Calculated properties

* bare Ni(111), ordered monolayer of the thiol C11H22S (R-SH → RS* + ½ H2, R = undec-10-enyl), 4.81 molecules per nm², 1 per cell: rev-vdW-DF2 (remark: this kind of calculation missed its lab check; such tilts were far too large) tilt of the tails from the surface normal 36 degrees
* bare (0001) surface of α-Al₂O₃, ordered monolayer of the thiol C7H8S (R-SH → RS* + H*, R = benzyl, H* on a surface anion), packing density 2.56 molecules/nm², 1 per supercell: rev-vdW-DF2 (remark: this kind of calculation missed its lab check; such tilts were far too large) tilt of the tails from the surface normal 98 degrees
* bare (110)-oriented copper surface, ordered monolayer of the thiol C12H26S (R-SH → RS* + ½ H2, R = dodecyl), packing density 3.72 molecules/nm², 1 per supercell: rev-vdW-DF2 (remark: this kind of calculation missed its lab check; without the metal adatoms that real thiolates bind; such tilts were far too large) tilt of the tails from the surface normal 50 degrees
* bare (111)-oriented aluminum surface, ordered monolayer of the phosphonic acid C12H27O3P (R-PO(OH)2 → RPO3H* + ½ H2, R = dodecyl), packing density 3.63 molecules/nm², 1 per supercell: rev-vdW-DF2 (remark: this kind of calculation missed its lab check; such tilts were far too large) tilt of the tails from the surface normal 51 degrees
* bare (110)-oriented tantalum surface, ordered monolayer of the phosphonic acid C6H6F9O3P (R-PO(OH)2 → RPO3H* + ½ H2, R = 1H,1H,2H,2H-perfluorohexyl), packing density 3.26 molecules/nm², 1 per supercell: rev-vdW-DF2 (remark: this kind of calculation missed its lab check; such tilts were far too large) tilt of the tails from the surface normal 37 degrees
* adsorbate-free ZrN(100), ordered monolayer of the thiol C8H18S (R-SH → RS* + ½ H2, R = octyl), packing density 4.77 molecules/nm², 1 per supercell: rev-vdW-DF2 (remark: this kind of calculation missed its lab check; such tilts were far too large) tilt of the tails from the surface normal 29 degrees
* bare (111)-oriented palladium surface, ordered monolayer of the phosphonic acid C4H11O3P (R-PO(OH)2 → RPO3H* + ½ H2, R = butyl), packing density 5.09 molecules/nm², 1 per supercell: rev-vdW-DF2 (remark: this kind of calculation missed its lab check; r2SCAN+rVV10's magnetism here may be an artefact; such tilts were far too large) tilt of the tails from the surface normal 37 degrees
* Ta-terminated (0001) face of θ-TaN, ordered monolayer of the carboxylic acid C9H18O2 (R-COOH → RCOO* + ½ H2, R = octyl), packing density 4.48 molecules/nm², 1 per supercell: rev-vdW-DF2 (remark: this kind of calculation missed its lab check; such tilts were far too large; a carboxylate has bent over, and binds through its carbon too) tilt of the tails from the surface normal 41 degrees
* bare (0001)-oriented rhenium surface, ordered monolayer of the thiol C12H26S (R-SH → RS* + ½ H2, R = dodecyl), packing density 3.81 molecules/nm², 1 per supercell: rev-vdW-DF2 (remark: this kind of calculation missed its lab check; such tilts were far too large) tilt of the tails from the surface normal 48 degrees
* bare Pt(111), ordered monolayer of the alcohol C10H5F17O (R-OH → RO* + ½ H2, R = 1H,1H,2H,2H-perfluorodecyl), 2.5 molecules per nm², 1 per cell: rev-vdW-DF2 (remark: this kind of calculation missed its lab check; such tilts were far too large) tilt of the tails from the surface normal 52 degrees
* bare GaN(10-10), ordered monolayer of the carboxylic acid C12H24O3 (R-COOH → RCOO* + H*, R = 11-hydroxyundecyl, H* on a surface anion), 3.04 molecules per nm², 1 per cell: rev-vdW-DF2 (remark: this kind of calculation missed its lab check; such tilts were far too large) tilt of the tails from the surface normal 55 degrees
* hydroxylated rutile SnO2(110), with 4.7 terminal OH and 4.7 bridging OH per nm², ordered monolayer of the aminosilane C10H17NSi (O-H* + R-SiMe2(NMe2) → O-SiMe2R* + HNMe2, R = phenyl), packing density 2.33 molecules/nm², 1 per supercell: rev-vdW-DF2 (remark: this kind of calculation missed its lab check; sensitive to the slab's thickness; such tilts were far too large) tilt of the tails from the surface normal 44 degrees
* adsorbate-free NiAl(110), ordered monolayer of the carboxylic acid C5H10O2 (R-COOH → RCOO* + ½ H2, R = butyl), packing density 4.33 molecules/nm², 1 per supercell: rev-vdW-DF2 (remark: this kind of calculation missed its lab check; such tilts were far too large) tilt of the tails from the surface normal 44 degrees
* bare (111)-oriented silver surface, ordered monolayer of the alkyne C12H5F17 (R-C≡CH → RCC* + ½ H2, R = 1H,1H,2H,2H-perfluorodecyl), packing density 2.78 molecules/nm², 1 per supercell: rev-vdW-DF2 (remark: this kind of calculation missed its lab check; such tilts were far too large) tilt of the tails from the surface normal 49 degrees